First-principles data

N-decorated V_O near the interface between the (100) face of orthorhombic HfO₂ and amorphous SiO₂, within orthorhombic-phase HfO₂ at a distance of 0.3 Å from interface 1 by r2SCAN (remark: one site in one model; a metastable level in HSE06; the defect moves or rebonds away from this site; includes a wider rearrangement of the stack; the same calculation in HSE06 missed its lab check) → Fermi energy, from the orthorhombic HfO₂ VBM, at which charge states +5 and +4 are equally stable 1.54 eV, Fermi energy, from the orthorhombic HfO₂ VBM, at which charge states +4 and +3 are equally stable 1.21 eV, Fermi energy, from the orthorhombic HfO₂ VBM, at which charge states +3 and +2 are equally stable 1.45 eV